PBEsol on HSE06 geometries gives interstitial H (charge +1; 1.4 Å into the amorphous SiO2 from the interface at the Si face (0001) of 4H-SiC; nearest its centre are H at 0.0 Å, O at 1.0 Å and Si at 2.4 Å) in a stack of 4H-SiC substrate with its polar faces covered by nitrided SiO2 (remark: atoms' shifts narrowly missed their lab check; one small model of the interface) a defect-induced C 1s BE shift in the initial-state approximation (one atom, 3.0 Å from the defect center) of 0.62 eV, a defect-induced N 1s BE shift in the initial-state approximation (one atom, 3.1 Å from the defect center) of 0.83 eV, a defect-induced Si 2p BE shift in the initial-state approximation (one atom, 3.2 Å from the defect center) of 0.52 eV, a defect-induced C 1s BE shift in the initial-state approximation (one atom, 3.2 Å from the defect center) of 0.69 eV, a defect-induced Si 2p XPS binding energy shift in the initial-state approximation for the one atom of the lower-valued of 2 types located 3.3 Å from the center of the defect of 0.54 eV and a defect-induced chemical shift of the silicon 2p binding energy (initial state, one atom, higher-valued of 2 environments at 3.3 Å from the defect centre) of 0.61 eV.